Computed values

GGA-PBEsol gives tetragonal Sc3PdNi2 in P4/mmm, No. 123 a bulk modulus B0 of 121 GPa.

GGA-PBEsol gives orthorhombic CuBSTe in I2_12_12_1, No. 24 a bulk modulus B0 of 94 GPa.

PET-OMAD-S (machine-learned potential) gives trigonal ordered Ba0.5Ca0.5AgAs in P-3m1, No. 164 a bulk modulus B0 of 52 GPa.

PET-OMat-S (machine-learned potential) gives trigonal Nb8Co12GaSiGe2 in P3m1, No. 156 a bulk modulus B0 of 193 GPa.